Relaxed structures from a DFT study of an ordered alloy with Mn on 1 of 8 Ga sites in GaAs (F-43m); neutral Ga7MnAs8 cell of symmetry F-43m, in shear on (111) along [11-2]

They can include metastable forms, forms that only their symmetry keeps from distorting, and reference structures, such as a clean host or a free molecule. Many lattices were held, and may come from another functional.

The crystal with its guest (Ga7MnAs8, net moment 4 μB), relaxed in r2SCAN with the lattice free:
{"group": "R3m", "cell": {"a": 8.03, "c": 19.669}, "sites": [["As", "3a", 0, 0, 0.375], ["As", "3a", 0, 0, 0.8748], ["As", "9b", 0.0001, 0.5001, 0.875], ["As", "9b", 0.0002, 0.5001, 0.375], ["Ga", "3a", 0, 0, 0.5], ["Ga", "9b", 0.0009, 0.5005, 0.4998], ["Ga", "9b", 0.1672, 0.3344, 0.3336], ["Mn", "3a", 0, 0, 0.9999]]}

The crystal with its guest (Ga7MnAs8, net moment 4 μB), relaxed in r2SCAN with its shear strain held at 1.4% and its other strains free:
{"group": "Cm", "cell": {"a": 13.844, "b": 8.046, "c": 8.077, "beta": 125.54}, "sites": [["As", "2a", 0.375, 0, 0.6251], ["As", "2a", 0.375, 0, 0.1251], ["As", "2a", 0.3753, 0.5, 0.6248], ["As", "2a", 0.3754, 0.5, 0.1262], ["As", "4b", 0.125, 0.2503, 0.1252], ["As", "4b", 0.1252, 0.2499, 0.6253], ["Ga", "2a", 0.0006, 0.5, 0.0005], ["Ga", "2a", 0.4991, 0.5, 0.4991], ["Ga", "2a", 0.4999, 0, 0.4998], ["Ga", "4b", 0.2499, 0.2508, 0.0005], ["Ga", "4b", 0.2499, 0.2508, 0.4991], ["Mn", "2a", 0.4996, 0.5, 0.9993]]}

The crystal with its guest (Ga7MnAs8, net moment 4 μB), relaxed in r2SCAN with its shear strain held at 3.5% and its other strains free:
{"group": "Cm", "cell": {"a": 13.756, "b": 8.068, "c": 8.151, "beta": 125.98}, "sites": [["As", "2a", 0.3752, 0, 0.6253], ["As", "2a", 0.3753, 0, 0.1257], ["As", "2a", 0.3759, 0.5, 0.6247], ["As", "2a", 0.3762, 0.5, 0.128], ["As", "4b", 0.1247, 0.2505, 0.1252], ["As", "4b", 0.1257, 0.25, 0.6259], ["Ga", "2a", 0.0002, 0.5, 0.9999], ["Ga", "2a", 0.499, 0.5, 0.4988], ["Ga", "2a", 0.4999, 0, 0.4997], ["Ga", "4b", 0.2497, 0.2507, 0.0002], ["Ga", "4b", 0.2498, 0.2509, 0.4986], ["Mn", "2a", 0.4987, 0.5, 0.998]]}

The crystal with its guest (Ga7MnAs8, net moment 4 μB), relaxed in r2SCAN with its shear strain held at 7% and its other strains free:
{"group": "Cm", "cell": {"a": 13.617, "b": 8.109, "c": 8.273, "beta": 126.8}, "sites": [["As", "2a", 0.3754, 0, 0.6253], ["As", "2a", 0.3755, 0, 0.1265], ["As", "2a", 0.3773, 0.5, 0.6247], ["As", "2a", 0.3778, 0.5, 0.1312], ["As", "4b", 0.1239, 0.2507, 0.1249], ["As", "4b", 0.1265, 0.2502, 0.6269], ["Ga", "2a", 0.4993, 0.5, 0.4989], ["Ga", "2a", 0.4995, 0, 0.9989], ["Ga", "2a", 0.4998, 0, 0.4995], ["Ga", "4b", 0.2493, 0.2508, 0], ["Ga", "4b", 0.2495, 0.2511, 0.4979], ["Mn", "2a", 0.4968, 0.5, 0.9957]]}

The crystal with its guest (Ga7MnAs8, net moment 4 μB), relaxed in r2SCAN with its shear strain held at 10.5% and its other strains free:
{"group": "Cm", "cell": {"a": 13.492, "b": 8.154, "c": 8.394, "beta": 127.74}, "sites": [["As", "2a", 0.3756, 0, 0.1272], ["As", "2a", 0.3756, 0, 0.6252], ["As", "2a", 0.3789, 0.5, 0.6247], ["As", "2a", 0.3793, 0.5, 0.1341], ["As", "4b", 0.1229, 0.2509, 0.1241], ["As", "4b", 0.1277, 0.2506, 0.6282], ["Ga", "2a", 0.4984, 0, 0.9979], ["Ga", "2a", 0.4998, 0, 0.4993], ["Ga", "2a", 0.5, 0.5, 0.4993], ["Ga", "4b", 0.2489, 0.2509, 0.0001], ["Ga", "4b", 0.2493, 0.2513, 0.4972], ["Mn", "2a", 0.4948, 0.5, 0.9934]]}

The crystal with its guest (Ga7MnAs8, net moment 4 μB), relaxed in r2SCAN with its shear strain held at 14% and its other strains free:
{"group": "Cm", "cell": {"a": 13.379, "b": 8.198, "c": 8.515, "beta": 128.75}, "sites": [["As", "2a", 0.3757, 0, 0.6251], ["As", "2a", 0.3758, 0, 0.1279], ["As", "2a", 0.3803, 0.5, 0.6249], ["As", "2a", 0.3809, 0.5, 0.1368], ["As", "4b", 0.1219, 0.251, 0.123], ["As", "4b", 0.1289, 0.2509, 0.6294], ["Ga", "2a", 0.0007, 0, 0.5], ["Ga", "2a", 0.4974, 0, 0.9971], ["Ga", "2a", 0.4997, 0, 0.4994], ["Ga", "4b", 0.2486, 0.2511, 0.0002], ["Ga", "4b", 0.249, 0.2515, 0.4964], ["Mn", "2a", 0.4926, 0.5, 0.991]]}

The crystal with its guest (Ga7MnAs8, net moment 4 μB), relaxed in r2SCAN with its shear strain held at 17.5% and its other strains free:
{"group": "Cm", "cell": {"a": 13.277, "b": 8.245, "c": 8.636, "beta": 129.81}, "sites": [["As", "2a", 0.3761, 0, 0.6252], ["As", "2a", 0.3763, 0, 0.1286], ["As", "2a", 0.3814, 0.5, 0.625], ["As", "2a", 0.382, 0.5, 0.1391], ["As", "4b", 0.121, 0.2508, 0.122], ["As", "4b", 0.1302, 0.2512, 0.6305], ["Ga", "2a", 0.0012, 0, 0.5007], ["Ga", "2a", 0.4969, 0, 0.9966], ["Ga", "2a", 0.4996, 0, 0.4994], ["Ga", "4b", 0.2484, 0.251, 0.0003], ["Ga", "4b", 0.2486, 0.2515, 0.4954], ["Mn", "2a", 0.4901, 0.5, 0.9891]]}

The crystal with its guest (Ga7MnAs8, net moment 4.1 μB), relaxed in r2SCAN with its shear strain held at 21% and its other strains free:
{"group": "Cm", "cell": {"a": 13.188, "b": 8.29, "c": 8.757, "beta": 130.93}, "sites": [["As", "2a", 0.3768, 0, 0.6257], ["As", "2a", 0.3772, 0, 0.1296], ["As", "2a", 0.3823, 0.5, 0.6248], ["As", "2a", 0.3828, 0.5, 0.141], ["As", "4b", 0.12, 0.2502, 0.1208], ["As", "4b", 0.1316, 0.2513, 0.6319], ["Ga", "2a", 0.0017, 0, 0.5013], ["Ga", "2a", 0.497, 0, 0.9966], ["Ga", "2a", 0.4996, 0, 0.4995], ["Ga", "4b", 0.2481, 0.2508, 0.0006], ["Ga", "4b", 0.2482, 0.2512, 0.4944], ["Mn", "2a", 0.4869, 0.5, 0.9861]]}

The crystal with its guest (Ga7MnAs8, net moment 4.1 μB), relaxed in r2SCAN with its shear strain held at 24.5% and its other strains free:
{"group": "Cm", "cell": {"a": 13.113, "b": 8.331, "c": 8.88, "beta": 132.08}, "sites": [["As", "2a", 0.3779, 0, 0.6263], ["As", "2a", 0.3782, 0, 0.1308], ["As", "2a", 0.3832, 0.5, 0.6244], ["As", "2a", 0.3835, 0.5, 0.1427], ["As", "4b", 0.1188, 0.2493, 0.1194], ["As", "4b", 0.1335, 0.2516, 0.6338], ["Ga", "2a", 0.0025, 0, 0.502], ["Ga", "2a", 0.497, 0, 0.9968], ["Ga", "2a", 0.4996, 0, 0.4994], ["Ga", "4b", 0.2477, 0.2507, 0.0013], ["Ga", "4b", 0.2478, 0.251, 0.4934], ["Mn", "2a", 0.4825, 0.5, 0.9819]]}

The crystal with its guest (Ga7MnAs8, net moment 4.1 μB), relaxed in r2SCAN with its shear strain held at 28% and its other strains free:
{"group": "Cm", "cell": {"a": 13.055, "b": 8.364, "c": 9.005, "beta": 133.27}, "sites": [["As", "2a", 0.3793, 0, 0.627], ["As", "2a", 0.3795, 0, 0.1324], ["As", "2a", 0.3839, 0.5, 0.6238], ["As", "2a", 0.3842, 0.5, 0.1444], ["As", "4b", 0.1174, 0.248, 0.1178], ["As", "4b", 0.136, 0.2517, 0.6363], ["Ga", "2a", 0.0001, 0.5, 0.4998], ["Ga", "2a", 0.0034, 0, 0.503], ["Ga", "2a", 0.4969, 0, 0.9968], ["Ga", "4b", 0.2472, 0.2504, 0.0023], ["Ga", "4b", 0.2473, 0.2506, 0.4919], ["Mn", "2a", 0.477, 0.5, 0.9765]]}

The crystal with its guest (Ga7MnAs8, net moment 4.1 μB), relaxed in r2SCAN with its shear strain held at 31.5% and its other strains free:
{"group": "Cm", "cell": {"a": 13.012, "b": 8.383, "c": 9.134, "beta": 134.47}, "sites": [["As", "2a", 0.3812, 0, 0.1344], ["As", "2a", 0.3814, 0, 0.6284], ["As", "2a", 0.3845, 0.5, 0.6232], ["As", "2a", 0.3847, 0.5, 0.1463], ["As", "4b", 0.1156, 0.2463, 0.1157], ["As", "4b", 0.1397, 0.252, 0.6396], ["Ga", "2a", 0.001, 0.5, 0.5009], ["Ga", "2a", 0.0046, 0, 0.5046], ["Ga", "2a", 0.4966, 0, 0.9967], ["Ga", "4b", 0.2464, 0.25, 0.0031], ["Ga", "4b", 0.2465, 0.2499, 0.4896], ["Mn", "2a", 0.4695, 0.5, 0.9695]]}

The crystal with its guest (Ga7MnAs8, net moment 4.1 μB), relaxed in r2SCAN with its shear strain held at 35% and its other strains free:
{"group": "Cm", "cell": {"a": 12.957, "b": 8.371, "c": 9.076, "beta": 134.34}, "sites": [["As", "2a", 0.2354, 0.5, 0.8498], ["As", "2a", 0.2454, 0, 0.861], ["As", "2a", 0.2544, 0.5, 0.3705], ["As", "2a", 0.2643, 0, 0.3792], ["As", "4b", 0.0001, 0.2427, 0.8881], ["As", "4b", 0.4999, 0.2531, 0.3528], ["Ga", "2a", 0.0001, 0.5, 0.004], ["Ga", "2a", 0.4998, 0, 0.4906], ["Ga", "2a", 0.4999, 0.5, 0.4978], ["Ga", "4b", 0.2398, 0.2491, 0.9944], ["Ga", "4b", 0.2606, 0.2508, 0.5156], ["Mn", "2a", 0.5, 0.5, 0.0452]]}

The crystal with its guest (Ga7MnAs8, net moment 4 μB), relaxed in r2SCAN with its shear strain held at 38.5% and its other strains free:
{"group": "Cm", "cell": {"a": 12.911, "b": 8.278, "c": 8.896, "beta": 133.14}, "sites": [["As", "2a", 0.229, 0.5, 0.8419], ["As", "2a", 0.242, 0, 0.8521], ["As", "2a", 0.2572, 0.5, 0.3686], ["As", "2a", 0.2706, 0, 0.3847], ["As", "4b", 0.4994, 0.2575, 0.3358], ["As", "4b", 0.5, 0.2666, 0.8971], ["Ga", "2a", 0.0002, 0.5, 0.4794], ["Ga", "2a", 0.0002, 0.5, 0.0035], ["Ga", "2a", 0.4999, 0.5, 0.4947], ["Ga", "4b", 0.2314, 0.2472, 0.9878], ["Ga", "4b", 0.2699, 0.2525, 0.5269], ["Mn", "2a", 0.4999, 0.5, 0.0798]]}

The crystal with its guest (Ga7MnAs8, net moment 4.1 μB), relaxed in r2SCAN with its shear strain held at 36.75% and its other strains free:
{"group": "Cm", "cell": {"a": 12.938, "b": 8.314, "c": 8.989, "beta": 133.74}, "sites": [["As", "2a", 0.2311, 0.5, 0.845], ["As", "2a", 0.2432, 0, 0.8558], ["As", "2a", 0.2564, 0.5, 0.3696], ["As", "2a", 0.2688, 0, 0.3835], ["As", "4b", 0.4996, 0.2557, 0.3424], ["As", "4b", 0.4999, 0.2631, 0.8939], ["Ga", "2a", 0, 0, 0.4955], ["Ga", "2a", 0.0001, 0.5, 0.0037], ["Ga", "2a", 0.0003, 0.5, 0.4834], ["Ga", "4b", 0.2342, 0.2479, 0.9899], ["Ga", "4b", 0.2663, 0.2519, 0.5222], ["Mn", "2a", 0, 0, 0.0668]]}

The crystal with its guest (Ga7MnAs8, net moment 4.1 μB), relaxed in r2SCAN with its shear strain held at 35.88% and its other strains free:
{"group": "Cm", "cell": {"a": 12.944, "b": 8.352, "c": 9.031, "beta": 134.03}, "sites": [["As", "2a", 0.2336, 0.5, 0.8479], ["As", "2a", 0.2445, 0, 0.8589], ["As", "2a", 0.2552, 0.5, 0.3701], ["As", "2a", 0.2663, 0, 0.381], ["As", "4b", 0.4998, 0.2541, 0.3486], ["As", "4b", 0.4999, 0.2597, 0.8903], ["Ga", "2a", 0, 0, 0.4969], ["Ga", "2a", 0.0001, 0.5, 0.4878], ["Ga", "2a", 0.0002, 0.5, 0.0038], ["Ga", "4b", 0.2376, 0.2486, 0.9927], ["Ga", "4b", 0.2628, 0.2512, 0.518], ["Mn", "2a", 0.0001, 0, 0.0542]]}

The crystal with its guest (Ga7MnAs8, net moment 4.1 μB), relaxed in r2SCAN with its shear strain held at 33.34% and its other strains free:
{"group": "Cm", "cell": {"a": 12.995, "b": 8.378, "c": 9.176, "beta": 134.9}, "sites": [["As", "2a", 0.2367, 0.5, 0.8518], ["As", "2a", 0.246, 0, 0.8631], ["As", "2a", 0.254, 0.5, 0.371], ["As", "2a", 0.2633, 0, 0.3786], ["As", "4b", 0, 0.2443, 0.8867], ["As", "4b", 0.5, 0.2525, 0.3562], ["Ga", "2a", 0.0001, 0.5, 0.0038], ["Ga", "2a", 0.4999, 0, 0.4927], ["Ga", "2a", 0.4999, 0.5, 0.4979], ["Ga", "4b", 0.241, 0.2494, 0.9951], ["Ga", "4b", 0.259, 0.2506, 0.5132], ["Mn", "2a", 0.0001, 0, 0.0388]]}

The crystal with its guest (Ga7MnAs8, net moment 4 μB), relaxed in PBEsol with the lattice free:
{"group": "F-43m", "cell": {"a": 11.308}, "sites": [["As", "16e", 0.1233, 0.1233, 0.1233], ["As", "16e", 0.125, 0.125, 0.625], ["Ga", "4b", 0, 0, 0.5], ["Ga", "24g", 0.0007, 0.25, 0.25], ["Mn", "4a", 0, 0, 0]]}

The crystal with its guest (Ga7MnAs8, net moment 4 μB), relaxed in PBEsol with its shear strain held at 1.4% and its other strains free:
{"group": "Cm", "cell": {"a": 13.788, "b": 8.012, "c": 8.045, "beta": 125.54}, "sites": [["As", "2a", 0.3751, 0, 0.6253], ["As", "2a", 0.3751, 0, 0.1253], ["As", "2a", 0.377, 0.5, 0.6299], ["As", "2a", 0.3772, 0.5, 0.1244], ["As", "4b", 0.1232, 0.2467, 0.1235], ["As", "4b", 0.1252, 0.2499, 0.6254], ["Ga", "2a", 0.0006, 0.5, 0.0005], ["Ga", "2a", 0.4991, 0.5, 0.499], ["Ga", "2a", 0.4999, 0, 0.4998], ["Ga", "4b", 0.2499, 0.2507, 0.0005], ["Ga", "4b", 0.2499, 0.2507, 0.499], ["Mn", "2a", 0.4995, 0.5, 0.9991]]}

The crystal with its guest (Ga7MnAs8, net moment 4 μB), relaxed in PBEsol with its shear strain held at 3.5% and its other strains free:
{"group": "Cm", "cell": {"a": 13.699, "b": 8.035, "c": 8.117, "beta": 125.99}, "sites": [["As", "2a", 0.3753, 0, 0.6256], ["As", "2a", 0.3754, 0, 0.1259], ["As", "2a", 0.3777, 0.5, 0.6299], ["As", "2a", 0.3781, 0.5, 0.1262], ["As", "4b", 0.123, 0.2468, 0.1235], ["As", "4b", 0.1256, 0.2499, 0.6259], ["Ga", "2a", 0.0003, 0.5, 0.0001], ["Ga", "2a", 0.4989, 0.5, 0.4987], ["Ga", "2a", 0.4998, 0, 0.4997], ["Ga", "4b", 0.2497, 0.2507, 0.0001], ["Ga", "4b", 0.2497, 0.2508, 0.4987], ["Mn", "2a", 0.4987, 0.5, 0.9978]]}

The crystal with its guest (Ga7MnAs8, net moment 4 μB), relaxed in PBEsol with its shear strain held at 7% and its other strains free:
{"group": "Cm", "cell": {"a": 13.564, "b": 8.075, "c": 8.239, "beta": 126.83}, "sites": [["As", "2a", 0.3756, 0, 0.6257], ["As", "2a", 0.3757, 0, 0.1267], ["As", "2a", 0.379, 0.5, 0.6299], ["As", "2a", 0.3796, 0.5, 0.1294], ["As", "4b", 0.1222, 0.247, 0.1232], ["As", "4b", 0.1264, 0.2501, 0.6268], ["Ga", "2a", 0.499, 0.5, 0.4986], ["Ga", "2a", 0.4996, 0, 0.9991], ["Ga", "2a", 0.4997, 0, 0.4995], ["Ga", "4b", 0.2493, 0.2507, 0.9998], ["Ga", "4b", 0.2494, 0.251, 0.498], ["Mn", "2a", 0.4969, 0.5, 0.9957]]}

The crystal with its guest (Ga7MnAs8, net moment 4 μB), relaxed in PBEsol with its shear strain held at 10.5% and its other strains free:
{"group": "Cm", "cell": {"a": 13.437, "b": 8.116, "c": 8.359, "beta": 127.76}, "sites": [["As", "2a", 0.3759, 0, 0.6258], ["As", "2a", 0.3761, 0, 0.1275], ["As", "2a", 0.3806, 0.5, 0.63], ["As", "2a", 0.3811, 0.5, 0.1325], ["As", "4b", 0.1213, 0.247, 0.1224], ["As", "4b", 0.1275, 0.2503, 0.628], ["Ga", "2a", 0.4988, 0, 0.9982], ["Ga", "2a", 0.4995, 0.5, 0.499], ["Ga", "2a", 0.4997, 0, 0.4993], ["Ga", "4b", 0.2489, 0.2507, 0.9997], ["Ga", "4b", 0.2492, 0.2512, 0.4972], ["Mn", "2a", 0.4945, 0.5, 0.9932]]}

The crystal with its guest (Ga7MnAs8, net moment 4 μB), relaxed in PBEsol with its shear strain held at 14% and its other strains free:
{"group": "Cm", "cell": {"a": 13.325, "b": 8.163, "c": 8.48, "beta": 128.75}, "sites": [["As", "2a", 0.3763, 0, 0.6259], ["As", "2a", 0.3768, 0, 0.1287], ["As", "2a", 0.3819, 0.5, 0.6297], ["As", "2a", 0.3824, 0.5, 0.1353], ["As", "4b", 0.1202, 0.2467, 0.1213], ["As", "4b", 0.1288, 0.2506, 0.6293], ["Ga", "2a", 0.0001, 0, 0.4994], ["Ga", "2a", 0.4981, 0, 0.9975], ["Ga", "2a", 0.4997, 0, 0.4995], ["Ga", "4b", 0.2487, 0.2507, 0.9998], ["Ga", "4b", 0.2488, 0.2512, 0.4963], ["Mn", "2a", 0.4919, 0.5, 0.9906]]}

The crystal with its guest (Ga7MnAs8, net moment 4 μB), relaxed in PBEsol with its shear strain held at 17.5% and its other strains free:
{"group": "Cm", "cell": {"a": 13.224, "b": 8.207, "c": 8.599, "beta": 129.84}, "sites": [["As", "2a", 0.3769, 0, 0.6261], ["As", "2a", 0.3775, 0, 0.1296], ["As", "2a", 0.383, 0.5, 0.6295], ["As", "2a", 0.3836, 0.5, 0.1377], ["As", "4b", 0.1191, 0.2464, 0.12], ["As", "4b", 0.1302, 0.2508, 0.6307], ["Ga", "2a", 0.0008, 0, 0.5003], ["Ga", "2a", 0.4976, 0, 0.997], ["Ga", "2a", 0.4998, 0, 0.4997], ["Ga", "4b", 0.2483, 0.2506, 0.0001], ["Ga", "4b", 0.2483, 0.2512, 0.4954], ["Mn", "2a", 0.4889, 0.5, 0.9877]]}

The crystal with its guest (Ga7MnAs8, net moment 4 μB), relaxed in PBEsol with its shear strain held at 21% and its other strains free:
{"group": "Cm", "cell": {"a": 13.135, "b": 8.247, "c": 8.719, "beta": 130.96}, "sites": [["As", "2a", 0.3778, 0, 0.6265], ["As", "2a", 0.3784, 0, 0.1308], ["As", "2a", 0.3842, 0.5, 0.6293], ["As", "2a", 0.3847, 0.5, 0.14], ["As", "4b", 0.1176, 0.2456, 0.1184], ["As", "4b", 0.1322, 0.2511, 0.6326], ["Ga", "2a", 0.0019, 0, 0.5014], ["Ga", "2a", 0.4969, 0, 0.9965], ["Ga", "2a", 0.5, 0, 0.5], ["Ga", "4b", 0.2479, 0.2505, 0.0006], ["Ga", "4b", 0.2479, 0.2511, 0.4942], ["Mn", "2a", 0.4848, 0.5, 0.9839]]}

The crystal with its guest (Ga7MnAs8, net moment 4 μB), relaxed in PBEsol with its shear strain held at 24.5% and its other strains free:
{"group": "Cm", "cell": {"a": 13.053, "b": 8.281, "c": 8.838, "beta": 132.11}, "sites": [["As", "2a", 0.3793, 0, 0.6273], ["As", "2a", 0.3796, 0, 0.1325], ["As", "2a", 0.3854, 0.5, 0.6288], ["As", "2a", 0.3855, 0.5, 0.1426], ["As", "4b", 0.1155, 0.2441, 0.1161], ["As", "4b", 0.1353, 0.2514, 0.6356], ["Ga", "2a", 0.0007, 0.5, 0.5005], ["Ga", "2a", 0.0036, 0, 0.5032], ["Ga", "2a", 0.4961, 0, 0.9958], ["Ga", "4b", 0.2473, 0.2504, 0.0016], ["Ga", "4b", 0.2474, 0.2507, 0.4922], ["Mn", "2a", 0.4786, 0.5, 0.9782]]}

The crystal with its guest (Ga7MnAs8, net moment 3.8 μB), relaxed in PBEsol with its shear strain held at 31.5% and its other strains free:
{"group": "Cm", "cell": {"a": 12.95, "b": 8.133, "c": 9.088, "beta": 134.5}, "sites": [["As", "2a", 0.3868, 0, 0.627], ["As", "2a", 0.3874, 0, 0.1474], ["As", "2a", 0.3885, 0.5, 0.1621], ["As", "2a", 0.3886, 0.5, 0.6152], ["As", "4b", 0.0901, 0.2251, 0.0901], ["As", "4b", 0.1752, 0.2625, 0.6753], ["Ga", "2a", 0.0131, 0.5, 0.5133], ["Ga", "2a", 0.0362, 0, 0.5361], ["Ga", "2a", 0.4875, 0, 0.9874], ["Ga", "4b", 0.2429, 0.2482, 0.4659], ["Ga", "4b", 0.243, 0.2479, 0.0197], ["Mn", "2a", 0.4096, 0.5, 0.9098]]}

The crystal with its guest (Ga7MnAs8, net moment 3.9 μB), relaxed in PBEsol with its shear strain held at 29.75% and its other strains free:
{"group": "Cm", "cell": {"a": 12.968, "b": 8.264, "c": 9.024, "beta": 133.89}, "sites": [["As", "2a", 0.3832, 0, 0.6276], ["As", "2a", 0.3838, 0, 0.14], ["As", "2a", 0.3867, 0.5, 0.1512], ["As", "2a", 0.3867, 0.5, 0.6228], ["As", "4b", 0.105, 0.2367, 0.1051], ["As", "4b", 0.151, 0.2542, 0.6511], ["Ga", "2a", 0.0062, 0.5, 0.5064], ["Ga", "2a", 0.016, 0, 0.5159], ["Ga", "2a", 0.4924, 0, 0.9923], ["Ga", "4b", 0.2456, 0.2495, 0.4818], ["Ga", "4b", 0.2457, 0.2492, 0.0087], ["Mn", "2a", 0.4503, 0.5, 0.9504]]}

The crystal with its guest (Ga7MnAs8, net moment 3.9 μB), relaxed in PBEsol with its shear strain held at 28.88% and its other strains free:
{"group": "Cm", "cell": {"a": 12.981, "b": 8.29, "c": 8.993, "beta": 133.6}, "sites": [["As", "2a", 0.3824, 0, 0.6283], ["As", "2a", 0.3828, 0, 0.1373], ["As", "2a", 0.3861, 0.5, 0.6253], ["As", "2a", 0.3863, 0.5, 0.1472], ["As", "4b", 0.1098, 0.2398, 0.1101], ["As", "4b", 0.144, 0.2524, 0.6442], ["Ga", "2a", 0.0037, 0.5, 0.5036], ["Ga", "2a", 0.0095, 0, 0.5092], ["Ga", "2a", 0.4944, 0, 0.9942], ["Ga", "4b", 0.2461, 0.2497, 0.4866], ["Ga", "4b", 0.2462, 0.2494, 0.0054], ["Mn", "2a", 0.4623, 0.5, 0.9621]]}

The crystal with its guest (Ga7MnAs8, net moment 3.9 μB), relaxed in PBEsol with its shear strain held at 28% and its other strains free:
{"group": "Cm", "cell": {"a": 12.996, "b": 8.291, "c": 8.962, "beta": 133.31}, "sites": [["As", "2a", 0.3815, 0, 0.6279], ["As", "2a", 0.3821, 0, 0.136], ["As", "2a", 0.3861, 0.5, 0.146], ["As", "2a", 0.3861, 0.5, 0.6263], ["As", "4b", 0.1112, 0.2409, 0.1116], ["As", "4b", 0.1418, 0.2522, 0.6421], ["Ga", "2a", 0.0029, 0.5, 0.5027], ["Ga", "2a", 0.0081, 0, 0.5077], ["Ga", "2a", 0.4948, 0, 0.9944], ["Ga", "4b", 0.2465, 0.2497, 0.0045], ["Ga", "4b", 0.2465, 0.25, 0.4881], ["Mn", "2a", 0.4664, 0.5, 0.9662]]}

The crystal with its guest (Ga7MnAs8, net moment 4 μB), relaxed in RPBE with the lattice free:
{"group": "F-43m", "cell": {"a": 11.606}, "sites": [["As", "16e", 0.124, 0.124, 0.124], ["As", "16e", 0.125, 0.125, 0.625], ["Ga", "4b", 0, 0, 0.5], ["Ga", "24g", 0.0008, 0.25, 0.25], ["Mn", "4a", 0, 0, 0]]}

The crystal with its guest (Ga7MnAs8, net moment 4 μB), relaxed in RPBE with its shear strain held at 1.4% and its other strains free:
{"group": "Cm", "cell": {"a": 14.15, "b": 8.222, "c": 8.256, "beta": 125.53}, "sites": [["As", "2a", 0.3751, 0, 0.6252], ["As", "2a", 0.3751, 0, 0.1253], ["As", "2a", 0.3764, 0.5, 0.628], ["As", "2a", 0.3766, 0.5, 0.1251], ["As", "4b", 0.1238, 0.2481, 0.1241], ["As", "4b", 0.1252, 0.2499, 0.6254], ["Ga", "2a", 0.0007, 0.5, 0.0006], ["Ga", "2a", 0.499, 0.5, 0.4989], ["Ga", "2a", 0.5, 0, 0.4999], ["Ga", "4b", 0.2499, 0.2508, 0.499], ["Ga", "4b", 0.2499, 0.2507, 0.0006], ["Mn", "2a", 0.4995, 0.5, 0.9991]]}

The crystal with its guest (Ga7MnAs8, net moment 4 μB), relaxed in RPBE with its shear strain held at 3.5% and its other strains free:
{"group": "Cm", "cell": {"a": 14.063, "b": 8.243, "c": 8.333, "beta": 125.98}, "sites": [["As", "2a", 0.3752, 0, 0.6254], ["As", "2a", 0.3754, 0, 0.1259], ["As", "2a", 0.3771, 0.5, 0.6279], ["As", "2a", 0.3775, 0.5, 0.1268], ["As", "4b", 0.1236, 0.2483, 0.1241], ["As", "4b", 0.1256, 0.25, 0.6258], ["Ga", "2a", 0.0003, 0.5, 0.0001], ["Ga", "2a", 0.4988, 0.5, 0.4986], ["Ga", "2a", 0.4999, 0, 0.4999], ["Ga", "4b", 0.2497, 0.2509, 0.4986], ["Ga", "4b", 0.2497, 0.2507, 0.0002], ["Mn", "2a", 0.4988, 0.5, 0.9979]]}

The crystal with its guest (Ga7MnAs8, net moment 4 μB), relaxed in RPBE with its shear strain held at 7% and its other strains free:
{"group": "Cm", "cell": {"a": 13.919, "b": 8.283, "c": 8.457, "beta": 126.79}, "sites": [["As", "2a", 0.3753, 0, 0.6255], ["As", "2a", 0.3757, 0, 0.1268], ["As", "2a", 0.3783, 0.5, 0.628], ["As", "2a", 0.379, 0.5, 0.1298], ["As", "4b", 0.1229, 0.2485, 0.1237], ["As", "4b", 0.1263, 0.2501, 0.6267], ["Ga", "2a", 0.4988, 0.5, 0.4985], ["Ga", "2a", 0.4996, 0, 0.9992], ["Ga", "2a", 0.4998, 0, 0.4998], ["Ga", "4b", 0.2494, 0.2511, 0.498], ["Ga", "4b", 0.2495, 0.2507, 0.9999], ["Mn", "2a", 0.4972, 0.5, 0.9959]]}

The crystal with its guest (Ga7MnAs8, net moment 4 μB), relaxed in RPBE with its shear strain held at 10.5% and its other strains free:
{"group": "Cm", "cell": {"a": 13.794, "b": 8.325, "c": 8.584, "beta": 127.71}, "sites": [["As", "2a", 0.3757, 0, 0.6256], ["As", "2a", 0.3761, 0, 0.1275], ["As", "2a", 0.3796, 0.5, 0.6279], ["As", "2a", 0.3804, 0.5, 0.1326], ["As", "4b", 0.122, 0.2486, 0.123], ["As", "4b", 0.1272, 0.2503, 0.6277], ["Ga", "2a", 0.4991, 0, 0.9985], ["Ga", "2a", 0.4991, 0.5, 0.4986], ["Ga", "2a", 0.4998, 0, 0.4998], ["Ga", "4b", 0.2492, 0.2506, 0.9998], ["Ga", "4b", 0.2492, 0.2511, 0.4974], ["Mn", "2a", 0.4952, 0.5, 0.9937]]}

The crystal with its guest (Ga7MnAs8, net moment 4 μB), relaxed in RPBE with its shear strain held at 14% and its other strains free:
{"group": "Cm", "cell": {"a": 13.68, "b": 8.368, "c": 8.709, "beta": 128.71}, "sites": [["As", "2a", 0.376, 0, 0.6257], ["As", "2a", 0.3766, 0, 0.1282], ["As", "2a", 0.3809, 0.5, 0.6281], ["As", "2a", 0.3816, 0.5, 0.1352], ["As", "4b", 0.1212, 0.2485, 0.1222], ["As", "4b", 0.1282, 0.2505, 0.6287], ["Ga", "2a", 0.4986, 0, 0.9979], ["Ga", "2a", 0.4996, 0.5, 0.4992], ["Ga", "2a", 0.4997, 0, 0.4996], ["Ga", "4b", 0.2489, 0.2506, 0.9997], ["Ga", "4b", 0.2489, 0.2512, 0.4968], ["Mn", "2a", 0.4928, 0.5, 0.9915]]}

The crystal with its guest (Ga7MnAs8, net moment 4 μB), relaxed in RPBE with its shear strain held at 17.5% and its other strains free:
{"group": "Cm", "cell": {"a": 13.581, "b": 8.413, "c": 8.835, "beta": 129.77}, "sites": [["As", "2a", 0.3766, 0, 0.6259], ["As", "2a", 0.3771, 0, 0.1291], ["As", "2a", 0.382, 0.5, 0.628], ["As", "2a", 0.3827, 0.5, 0.1373], ["As", "4b", 0.1202, 0.2482, 0.1212], ["As", "4b", 0.1294, 0.2507, 0.6298], ["Ga", "2a", 0.0001, 0, 0.4996], ["Ga", "2a", 0.4981, 0, 0.9976], ["Ga", "2a", 0.4996, 0, 0.4996], ["Ga", "4b", 0.2485, 0.2505, 0.9999], ["Ga", "4b", 0.2486, 0.2511, 0.496], ["Mn", "2a", 0.4903, 0.5, 0.9891]]}
